Formula, Space group, System, Theory, Remark, Result
Ge3Si2C, P3m1, "neutral antisite Ge on the C sublattice (Ge_C), calculated in a cell of 54 atoms", r2SCAN+rVV10, -, DOS near EF (about ±0.4 eV) 0.094 states/eV per atom
Hg5SSeTe3, Cm, "Cl substituting for Te (site 3 of 3), 1 in 9", B3LYP, doubtful, total magnetic moment per cell 0.000 μB; largest atomic spin magnetic moment 0.000 μB